First-principles data

formula & space group & case & functional & remark & result \\
\hline
Ni2PdSi2 & I4/mmm, No. 139 & at 4 GPa & DFT (r2SCAN) & - & relative volume change -2.289 % \\
SnZn2PbS4 & Pmmm, No. 47 & - & DFT-PBEsol & - & V/N 20.4 Å³ per atom \\
Mo3Si5Ge & C2 & - & DFT (r2SCAN) & - & avg. NN distance at the Mo site (10 neighbors) 2.633 Å \\
Zr4P & Pm-3m & - & hybrid DFT (HSE06) & - & computed energy band gap 0.00 eV \\
Ni12WMg3 & P4/mmm, No. 123 & - & SevenNet-l3i5 (machine-learned potential) & without LO-TO splitting & highest-frequency Γ mode without LO–TO splitting 323 cm⁻¹ \\
CrFrSe2 & R-3m, No. 166 & - & DFT (r2SCAN) & - & c33 92.98 GPa; c44 27.20 GPa; largest atomic spin magnetic moment 3.181 Bohr magnetons; Poisson's ratio (Hill) 0.241; longitudinal wave velocity of the polycrystalline aggregate 3.587 km/s; transverse elastic wave velocity in the polycrystal 2.095 km/s \\
SiSe2 (silicon(IV) selenide) & I-42d, No. 122 & - & SCAN0 & - & computed minimum direct band gap 4.051 eV \\
Pd3IrZr2Si4 & P-4m2, No. 115 & - & PET-OMat-S (machine-learned potential) & - & ΔHf -0.76 eV atom⁻¹ \\
Ni4RhTa & F-43m, No. 216 & +1% biaxial strain in the (111) plane & hybrid DFT (HSE06) & - & D(E) averaged from about 0.2 eV below to about 0.2 eV above EF 0.621 states/eV per atom; strain energy per atom 3.209 meV/atom; average in-plane stress (tensile positive) 4.207 GPa \\
Cs2InI5 & P4/mmm & - & PET-OMat-S (machine-learned potential) & - & V/N 54.3 Å³ per atom \\
Hf2NaN3 & P-3m1, No. 164 & - & hybrid DFT (HSE06) & - & V/N 12.5 Å³ per atom \\
Ru (ruthenium metal) & - & -0.75% uniaxial strain along [11-20] & DFT (r2SCAN) & - & mean strain normal to the load axis 0.171 % \\
NiLaBaSbO6 & Cm, No. 8 & at 4 GPa & DFT-PBEsol & - & net magnetization 0.20 μ_B/atom \\
WPbBa2O6 & C2/m, No. 12 & - & DFT-PBEsol & - & V/N 15.9 Å³ per atom \\
Al5ReMn2 & Amm2, No. 38 & - & DFT-PBEsol & - & net magnetization 0.60 μ_B/atom \\
A15 trimolybdenum silicide & - & -1.5% biaxial strain in the (001) plane & DFT (r2SCAN) & doubtful & D(E) averaged from about 0.2 eV below to about 0.2 eV above EF 0.462 states/eV per atom \\